First-principles data

| formula | space group | theory | result |
|---|---|---|---|
| YPdPt₄ | P6̄m2 | r2SCAN | bulk resistivity times mean free path along the axis where the product is largest 14.4 ×10⁻¹⁶ Ω m² |
| VRh₂Pt₈ | C2/m | r2SCAN | bulk resistivity times mean free path along the axis where the product is largest 11.5 ×10⁻¹⁶ Ω m²; current spin polarization -16 % |
| Mg₃Zn₈Ga | R3m | r2SCAN | bulk resistivity times mean free path along the axis where the product is largest 14.0 ×10⁻¹⁶ Ω m² |
| CaMg₂Ag | Cmcm | r2SCAN | bulk resistivity times mean free path along the axis where the product is largest 21.4 ×10⁻¹⁶ Ω m² |